Relaxed structures from a DFT study of the etch step (*NH)2(*O)Si(OH) + HF(g) + NH3(g) → (*NH)2(*O)SiF + H2O(g) + NH3(g) (HF replacing OH, with NH3 as the proton's relay) on amorphous Si2N2O with 1.7 NH2, 3.4 OH and 3.4 NH per nm²

They can include metastable forms, forms that only their symmetry keeps from distorting, and reference structures, such as a clean host or a free molecule. Many lattices were held, and may come from another functional. Learned potentials proposed many of the starting structures, and made any amorphous part.

A slab (1 F, 28 H, 39 N, 18 O and 35 Si atoms), relaxed in r2SCAN+rVV10 with the first 43 atoms held:
121
Lattice="10.922 0 0 0.0679 10.7905 0 0 0 27.5" pbc="T T F"
H 0.708 9.594 6
H 10.115 7.177 6.79
N 0.896 10.101 6.853
H 7.609 5.787 6.981
H 4.85 7.588 7.139
H 3.106 3.447 7.18
H 0.412 4.178 7.151
H 6.426 8.573 7.28
H 3.903 5.499 7.486
H 7.761 3.693 7.649
O 9.733 1.228 7.785
H 4.053 0.94 7.923
N 7.094 8.241 7.956
Si 10.594 10.637 7.956
N 2.712 3.195 8.079
Si 4.576 6.609 8.206
Si 7.427 6.565 8.23
Si 10.137 7.73 8.165
N 9.49 9.339 8.226
N 7.232 0.273 8.261
Si 1.631 9.395 8.302
H 3.095 9.39 8.338
N 7.762 3.069 8.437
Si 1.142 3.917 8.402
H 6.286 0.528 8.525
Si 8.35 1.501 8.583
N 0.922 7.84 8.628
Si 3.59 1.934 8.909
Si 7.85 9.495 8.861
N 6.018 6.035 9.082
N 8.939 6.819 9.06
N 0.775 10.541 9.269
N 3.588 7.161 9.469
O 0.424 2.97 9.571
N 1.164 5.246 9.554
Si 1.85 6.815 9.665
O 4.874 2.335 9.835
O 2.588 1.441 10.069
Si 8.107 3.356 10.133
N 8.503 1.684 10.305
N 9.365 4.446 10.44
Si 9.002 6.091 10.548
Si 0.161 4.258 10.594
Si 1.451 0.444 10.609
N 7.655 9.66 10.623
Si 6.16 5.466 10.727
N 6.688 3.829 10.954
Si 3.834 7.182 11.186
Si 7.771 0.539 11.265
Si 5.568 2.568 11.291
O 10.335 6.622 11.283
N 2.102 7.265 11.345
O 2.442 10.039 11.276
N 7.52 6.313 11.378
O 4.795 5.895 11.497
N 0.417 1.041 11.884
N 6.273 1.115 11.986
O 4.404 8.38 12.133
Si 1.797 8.784 12.071
N 0.128 9.116 12.108
O 4.594 3.381 12.283
N 0.427 4.025 12.313
Si 7.961 9.211 12.34
Si 10.418 7.639 12.559
N 8.793 10.732 12.555
Si 10.463 10.626 12.711
Si 0.826 2.421 12.853
Si 7.999 6.4 13.018
N 8.818 7.906 12.981
N 2.449 2.224 13.277
Si 5.93 0.186 13.471
N 6.654 9.337 13.471
Si 3.655 3.384 13.57
N 8.989 5.145 13.72
Si 10.746 5.069 13.698
N 0.37 6.734 13.693
N 2.313 8.675 13.714
Si 3.985 8.977 13.65
N 4.318 10.683 13.74
O 3.146 4.826 14.082
O 10.903 2.179 14.251
N 6.856 6.408 14.264
O 10.706 10.518 14.349
Si 3.24 1.127 14.371
O 6.584 1.027 14.737
Si 6.425 8.044 14.706
N 4.339 2.435 14.847
Si 1.375 7.668 14.769
O 6.816 3.685 14.869
N 4.761 8.193 14.938
Si 7.732 5.024 14.963
N 0.592 4.58 15.152
Si 0.34 0.943 15.262
Si 5.953 2.405 15.407
H 4.211 7.464 15.394
H 10.888 9.195 15.399
N 2.03 0.676 15.472
Si 2.231 5.009 15.457
H 0.281 3.728 15.592
N 2.343 6.676 15.784
O 0.478 8.499 15.852
H 7.603 0.117 16.093
O 7.301 8.368 16.065
H 2.243 0.014 16.21
H 3.315 3.352 16.365
N 8.295 5.276 16.548
H 7.628 7.558 16.486
H 9.218 5.697 16.592
O 10.59 1.052 16.698
O 2.817 4.125 16.686
H 2.204 6.916 16.76
N 7.982 0.046 17.047
H 9.892 1.742 16.984
H 8.898 10.277 17.022
N 5.963 2.284 17.1
H 8.314 4.437 17.131
H 8.222 1.044 17.364
F 8.72 2.454 17.447
H 5.144 2.593 17.604
H 6.82 2.551 17.579
H 7.343 10.383 17.615

A slab (1 F, 28 H, 39 N, 18 O and 35 Si atoms), relaxed in r2SCAN+rVV10 with the first 43 atoms held:
121
Lattice="10.922 0 0 0.0679 10.7905 0 0 0 27.5" pbc="T T F"
H 0.708 9.594 6
H 10.115 7.177 6.79
N 0.896 10.101 6.853
H 7.609 5.787 6.981
H 4.85 7.588 7.139
H 3.106 3.447 7.18
H 0.412 4.178 7.151
H 6.426 8.573 7.28
H 3.903 5.499 7.486
H 7.761 3.693 7.649
O 9.733 1.228 7.785
H 4.053 0.94 7.923
N 7.094 8.241 7.956
Si 10.594 10.637 7.956
N 2.712 3.195 8.079
Si 4.576 6.609 8.206
Si 7.427 6.565 8.23
Si 10.137 7.73 8.165
N 9.49 9.339 8.226
N 7.232 0.273 8.261
Si 1.631 9.395 8.302
H 3.095 9.39 8.338
N 7.762 3.069 8.437
Si 1.142 3.917 8.402
H 6.286 0.528 8.525
Si 8.35 1.501 8.583
N 0.922 7.84 8.628
Si 3.59 1.934 8.909
Si 7.85 9.495 8.861
N 6.018 6.035 9.082
N 8.939 6.819 9.06
N 0.775 10.541 9.269
N 3.588 7.161 9.469
O 0.424 2.97 9.571
N 1.164 5.246 9.554
Si 1.85 6.815 9.665
O 4.874 2.335 9.835
O 2.588 1.441 10.069
Si 8.107 3.356 10.133
N 8.503 1.684 10.305
N 9.365 4.446 10.44
Si 9.002 6.091 10.548
Si 0.161 4.258 10.594
Si 1.458 0.44 10.607
N 7.659 9.652 10.608
Si 6.164 5.467 10.731
N 6.687 3.829 10.953
Si 7.766 0.533 11.248
Si 3.834 7.174 11.186
Si 5.569 2.563 11.289
O 10.34 6.607 11.287
N 2.102 7.254 11.347
O 2.453 10.034 11.267
N 7.523 6.312 11.395
O 4.794 5.887 11.5
N 0.437 1.038 11.89
N 6.258 1.094 11.94
O 4.388 8.378 12.132
Si 1.809 8.78 12.062
N 0.14 9.107 12.084
O 4.609 3.35 12.318
N 0.427 4.012 12.322
Si 7.962 9.21 12.318
Si 10.427 7.637 12.549
N 8.801 10.728 12.529
Si 10.466 10.616 12.683
Si 0.84 2.41 12.875
Si 8.004 6.42 13.041
N 8.831 7.917 12.973
N 2.458 2.223 13.339
Si 5.923 0.183 13.432
N 6.628 9.335 13.402
Si 3.69 3.361 13.621
N 8.985 5.149 13.738
Si 10.743 5.061 13.699
N 0.369 6.728 13.696
N 2.314 8.674 13.713
Si 3.991 8.977 13.653
N 4.312 10.684 13.761
O 3.173 4.808 14.117
O 10.899 2.15 14.266
N 6.899 6.465 14.325
O 10.722 10.48 14.317
Si 3.244 1.122 14.436
O 6.627 1.037 14.636
Si 6.45 8.113 14.709
O 6.697 3.756 14.807
Si 1.389 7.653 14.752
N 4.361 2.418 14.921
N 4.772 8.191 14.935
Si 7.712 5.021 14.967
N 0.588 4.566 15.16
Si 0.307 0.895 15.267
H 4.261 7.412 15.344
H 10.937 9.228 15.322
Si 6.029 2.363 15.373
N 2.003 0.682 15.523
H 0.326 3.656 15.512
Si 2.231 4.991 15.47
N 2.327 6.661 15.78
O 0.481 8.518 15.825
O 7.343 8.521 16.003
H 7.507 9.46 16.248
H 2.205 0.013 16.258
H 3.337 3.367 16.433
N 8.33 5.064 16.554
H 9.336 5.174 16.615
O 10.504 0.954 16.686
O 2.804 4.13 16.722
H 9.58 0.591 16.833
H 2.31 6.94 16.753
N 6.381 2.172 17.018
H 10.233 8.312 17.15
H 8.029 4.303 17.155
F 8.362 10.617 17.222
H 6.929 1.361 17.297
H 8.67 7.772 17.373
H 8.985 9.409 17.64
H 5.847 2.575 17.769
N 9.394 8.391 17.754
H 9.611 8.157 18.715
